Simulation summary

Q: What does PBE give for LiBiSn2O6 (space group P4/mmm)?
A: The electron effective mass m* is 0.35 m_e.

Q: What does rSCAN give for ordered Sc0.25In0.25Al0.5N (space group P3m1) (-1.5% biaxial strain in the (11-20) plane)?
A: The electron effective mass m* is 0.31 m_e.

Q: What does PBE+D3(BJ) give for Bi3SbTe6 (space group R3m) (-1.6% biaxial strain in the (0001) plane) (remark: doubtful: the gap is so narrow that the bands may be inverted)?
A: The electron effective mass m* is 0.09 m_e.

Q: What does MS2 give for Na3LiBr4 (space group P-43m)?
A: The electron effective mass m* is 0.43 m_e.